Simulation summary

r2SCAN ΔSCF gives Cl_S in 2H-tungsten(IV) sulfide (P63/mmc, No. 194) (2H polytype, at the measured lattice, charge +1, atom: S with 3 W at 2.40 Å, 3.2 Å from the defect) (remark: such values missed their lab check, which had only other elements) a change in sulfur 2p binding energy from its perfect-crystal value of 0.54 eV, a S 2p BE shift due to initial-state effects, relative to the perfect lattice of 0.53 eV and a final-state contribution to the S 2p core-level shift relative to the perfect crystal of 0.01 eV.
HSE06 ΔSCF on HSE06+D3(BJ) geometries gives an S atom (bonded to 1 O at 1.57 Å and 3 Mo at 2.36 to 2.38 Å; 1.6 Å from the defect's centre; 1.2 Å into the monolayer MoS2 from the interface) at an O dangling bond (backed by one Si) (charge +1; 0.3 Å into the amorphous SiO2 from the interface) in a stack of amorphous SiO2 on monolayer MoS2 (remark: atoms' shifts narrowly missed their lab check; one small model of the interface; atoms move off their sites) a core-level S 2p binding-energy shift (relative to the mean line inside the monolayer MoS2 without the defect) of 3.48 eV.
HSE06 ΔSCF on r2SCAN geometries predicts that H_i in molybdenite (moly disulfide) (P63/mmc, No. 194) (2H polytype, at the measured lattice, charge -1, atom: S with 1 H at 1.44 Å and 3 Mo at 2.43 to 2.74 Å, 1.4 Å from the defect) (remark: such values missed their lab check, which had only other elements) has a change in sulfur 2p binding energy from its perfect-crystal value of -0.01 eV.
HSE06 ΔSCF on r2SCAN geometries predicts that S_Si in Si (elemental silicon) (charge +2, atom: S with 4 Si at 2.43 Å, part of the defect) (remark: such values missed their lab check, which had only other elements; one k-point can split like atoms by about 0.3 eV; less sure, as charge may have moved towards the hole) has a S 2p binding energy minus that of sulfur substituting for silicon in charge state 0 of 1.50 eV.
r2SCAN ΔSCF gives a nearest-neighbor Ga_Si–S_O pair in α-quartz silicon(IV) oxide (charge -1, atom: S with 1 Si at 2.04 Å and 1 Ga at 2.20 Å, part of the defect) (remark: such values missed their lab check, which had only other elements) a S 2p binding energy minus that of sulfur substituting for oxygen in charge state 0 of -1.50 eV, an initial-state S 2p binding-energy shift with respect to the S_O defect with charge 0 of -1.35 eV and a final-state contribution to the S 2p core-level shift relative to S on the O site in charge state 0 of -0.15 eV.
HSE06 ΔSCF on r2SCAN geometries predicts that a nearest-neighbor F_O–S_O pair in monoclinic hafnium(IV) oxide (P21/c, No. 14) (charge +1, on the O site with 3 Hf at 2.04 to 2.14 Å, atom: S with 5 Hf at 2.38 to 3.20 Å, 1 F at 2.65 Å and 7 O at 2.72 to 3.02 Å, part of the defect) (remark: such values missed their lab check, which had only other elements) has a S 2p binding energy minus that of sulfur substituting for oxygen in charge state 0 of 0.35 eV.